With r²SCAN, we obtain for an O atom (bonded to 1 In and 2 Ga; 2.96 Å from the defect) at an O vacancy (charge 0; the missing O was bonded to 4 Ga; nearest metals Ga at 1.9 Å, Ga at 1.9 Å, Ga at 2.4 Å, Ga at 2.8 Å and Ga at 3.1 Å) in amorphous In-Ga oxide (In:Ga = 1:5) (remark: such values missed their lab check; a learned potential made the glass; includes a lasting rearrangement of the glass) a ¹⁷O quadrupolar coupling constant C_Q of 6.74 MHz and a quadrupole asymmetry parameter η of 0.46.

Calculations on an O atom (bonded to 3 Ga at 1.88 to 1.90 Å) in Ga-Zn-O in the amorphous phase (Ga:Zn at. ratio 1:1) (sample 3, generated by quenching, no defect introduced) with HSE06 on r²SCAN geometries (remark: such values missed their lab check; a learned potential made the glass) yield a ¹⁷O quadrupolar coupling constant C_Q of 5.50 MHz.